Calculated properties

Crystal  System  Functional  Remark  E(0/-1) − E_V, with E_V of amorphous La2O3 [eV]  E_C − E_t (0/-1, a-La2O3) [eV]  E(0/-1) − E_V, with E_V of amorphous SiO2 [eV]  E_C − E_t (0/-1, a-SiO2) [eV]
extra H atom at an interstitial site near the amorphous La2O3/amorphous SiO2 interface  2.4 Å inside a-SiO2 from interface 1, coordinated by 1 O (q = +1) or 1 Si (q = -1)  HSE06  one site in one model; a metastable level; includes a wider rearrangement of the stack; not converged with the cell's size; this method missed its lab check  1.62  3.10  3.65  3.82